First-principles data

Compound; Space group; System; Method; Remark; Result
lithium hexafluorostannate(001); P42/mnm, #136; 18.4 Å thick film; DFT-LDA; -; calculated band gap 5.20 eV
Na2 O4 Rb1 Sb1; I-42m, #121; -; DFT (PBEsol); -; formation energy -1.60 eV per atom
indium(III) telluride(0001); R-3c, #167; 6.7 Å thick film; DFT (PBEsol); -; electron affinity 4.96 eV
Li2SiO3; Cmc21; neutral H interstitial, 36-atom cell, from the pure elements; LAK; doubtful: it includes the strain energy of another functional's geometry; formation energy 4.51 eV
Nb3VCr2Co2; I4mm; -; PET-OMat-S (machine-learned potential); -; "transverse speed of sound in a polycrystal 2.619 km/s; elastic Debye temperature 363.9 K"
Cs3 Hg2 Rb1 Sn2; Pm, #6; neutral V_Sn center (site 1 of 2), supercell of 32 atoms; CAM-B3LYP; doubtful; "calculated widest gap near the Fermi level 2.187 eV; calculated gap between filled and empty levels 2.187 eV; net spin moment of the cell 2 μB"
La1 P1 Pd1; P63/mmc, #194; Pt_Pd center, 1 out of 8; r2SCAN-L; doubtful; density of states within about 0.4 eV of the Fermi level 0.347 states/eV per atom
D4-ordered silver antimony telluride; -; Cl_Te center, x_Cl = 12.5%; r2SCAN meta-GGA; doubtful: the k-mesh, or the interpolation on it, may be too coarse; "mean distance from the doped site to its 6 nearest neighbours 2.991 Å; change in volume per atom -0.846 %"
Ba2 Fe1 La1 O6; Fm-3m, #225; K_Ba center, 1 out of 8; HSE06 hybrid DFT; not the ground state; "calculated widest gap near the Fermi level 1.827 eV; calculated gap between filled and empty levels 0.000 eV; net spin moment of the cell 13 μB; largest spin moment on one atom 2.849 μB"
6R-tantalum diselenide; -; Sn_Ta center (site 2 of 2), 1 out of 8; r2SCAN+rVV10; -; "lattice constant a 3.523 Å; lattice constant c 38.15 Å; mean distance from the doped site to its 6 nearest neighbours 2.745 Å; change in volume per atom 3.490 %"
MgIn2Ga9; P4/mmm; Pb substituting for In, 1 in 8; mBEEF; doubtful: it includes the strain energy of another functional's geometry; substitution energy 0.01 eV
Li3SbNi2O6; C2/m; (010) surface, 13.4 Å film; r2SCAN+rVV10; -; largest spin moment on one atom 1.664 μB
Ni1 Si1 V1(010); Pnma, #62; 3.5 Å thick film; PBEsol+DMFT; -; "largest lasting moment of a d shell in the paramagnet 0.972 μB; largest instantaneous moment of a d shell 2.166 μB; mass enhancement of the quasiparticles 1.837"
Ga3 Y1 Zn1(100); I4mm, #107; 10.4 Å thick film; DFT-LDA; -; density of states within about 0.2 eV of the Fermi level 0.292 states/eV per atom
N3 Nb1 Ti1 Zr1(110); I4mm, #107; 6.6 Å thick film; DFT (PBEsol); -; density of states within about 0.2 eV of the Fermi level 0.449 states/eV per atom
Ba1 Ir1 P1(110); Cmce, #64; 9.1 Å thick film; DFT (PBEsol); -; surface energy 0.95 J/m²
Mn2Fe3Pd3Ni2; P4mm; (110) surface, 7.6 Å film; DFT (PBEsol); not the ground state; net magnetic moment 1.92 μB per atom
zinc-blende cadmium selenide(110); F-43m, #216; 8.6 Å thick film; DFT-LDA; -; surface energy 0.42 J/m²
Al1 O6 Ta1 Ti1; P42nm, #102; -; DFT (PBEsol); -; formation energy -3.05 eV per atom
tetradymite-type Sb2SeTe2; -; In_Sb center, 1 out of 14; PBEsol+D3(BJ); doubtful: it includes the strain energy of another functional's geometry; substitution energy -0.35 eV
As3 Sn1 Zn2; Cc, #9; -; DFT (PBEsol); -; lowest optical phonon at the zone centre (negative if imaginary) 47.36 cm⁻¹
Ir1 O6 Sr4; R-3c, #167; Cl_O center, x_Cl = 8.33%; r2SCAN meta-GGA; -; "net spin moment of the cell 1 μB; largest spin moment on one atom 0.505 μB"
C4 Mo2 Si1 Zr1; P3m1, #156; -; DFT (PBEsol); -; volume 12.7 Å³ per atom
Ag3 Au1(010); C2/m, #12; 4.3 Å thick film; DFT-LDA; doubtful: it includes the strain energy of another functional's geometry; surface energy 1.64 J/m²